DFT results

Li2Ga2SeTe3 (C2); r2SCAN; lowest optical phonon at the zone centre (negative if imaginary): 55.83 cm⁻¹; mean electronic relative permittivity: 6.396; long-wavelength refractive index (mean over directions): 2.529
Ti2CuGe (P4/mmm), (001) in-plane biaxial strain of -0.5%; PET-OMat-S (machine-learned potential); lowest optical phonon at the zone centre (negative if imaginary): 125.1 cm⁻¹
Ta2Pd3Ag (P4mm); PBEsol; lowest optical phonon at the zone centre (negative if imaginary): 79.56 cm⁻¹
Pd3Sn (Pmmn); PBEsol; lowest optical phonon at the zone centre (negative if imaginary): 69.94 cm⁻¹
CaAu2Sn2 (I4/mmm); PET-OMat-S (machine-learned potential); lowest optical phonon at the zone centre (negative if imaginary): -43.31 cm⁻¹
PdAl2 (Fm-3m), +4.5% shear deformation between [110] and [001]; EAM (force field); lowest optical phonon at the zone centre (negative if imaginary): 203.5 cm⁻¹
NbW3 (P4/mmm); LDA; lowest optical phonon at the zone centre (negative if imaginary): 150.2 cm⁻¹
In5Ga2As7 (I-4m2); r2SCAN; lowest optical phonon at the zone centre (negative if imaginary): 36.99 cm⁻¹
HfSnPt2Se8 (P2/m); r2SCAN+rVV10; lowest optical phonon at the zone centre (negative if imaginary): -62.68 cm⁻¹
MgAgZn2 (P4/mmm), with the lattice vectors of MgPdZn2; vdW-DF-cx; lowest optical phonon at the zone centre (negative if imaginary): 134.9 cm⁻¹
PtTe5 (P2/m), +3.38% shear strain between [010] and [100]; PET-OMat-S (machine-learned potential); lowest optical phonon at the zone centre (negative if imaginary): 28.53 cm⁻¹
Pb2Cd2S3Se (R-3m); r2SCAN; lowest optical phonon at the zone centre (negative if imaginary): 44.77 cm⁻¹
W2Cu (P-3m1); PBEsol; lowest optical phonon at the zone centre (negative if imaginary): 67.90 cm⁻¹
AgIn2AlF6 (Fm-3m); PET-MAD-S 1.6 (machine-learned potential); lowest optical phonon at the zone centre (negative if imaginary): -59.32 cm⁻¹
BaTiMnAs2O (Pmmm); HSE06 (remark: doubtful); lowest optical phonon at the zone centre (negative if imaginary): 67.22 cm⁻¹
L12 Fe3Ga (Pm-3m), -2% biaxial strain in the (001) plane; HSE03; lowest optical phonon at the zone centre (negative if imaginary): 179.1 cm⁻¹
MgBeGeSiAs4 (I-4); r2SCAN; lowest optical phonon at the zone centre (negative if imaginary): 95.57 cm⁻¹
RePt2 (Cmcm); PBEsol; lowest optical phonon at the zone centre (negative if imaginary): 100.8 cm⁻¹
Y3Fe2Zn (P4/mmm); HSE06 (remark: doubtful); lowest optical phonon at the zone centre (negative if imaginary): 77.63 cm⁻¹
vulcanite CuTe (Pmmn); HSE06+D3(BJ); lowest optical phonon at the zone centre (negative if imaginary): 69.46 cm⁻¹
Ti4ZnInO2 (P-6m2), under biaxial strain of +2.4% in the (10-10) plane, other dimensions fixed; PBEsol; lowest optical phonon at the zone centre (negative if imaginary): 67.23 cm⁻¹
MgZn5O6 (P-3m1); r2SCAN+D4; lowest optical phonon at the zone centre (negative if imaginary): 69.44 cm⁻¹; mean electronic relative permittivity: 4.374; long-wavelength refractive index (mean over directions): 2.091
B2NP (P3m1), +3% biaxial strain in the (10-10) plane, other dimensions held; HSE06; lowest optical phonon at the zone centre (negative if imaginary): 299.2 cm⁻¹
BaMgHfSe4 (P4/nbm); PBEsol; lowest optical phonon at the zone centre (negative if imaginary): 32.67 cm⁻¹; mean electronic relative permittivity: 5.238; long-wavelength refractive index (mean over directions): 2.289; birefringence (extraordinary less ordinary index): -0.086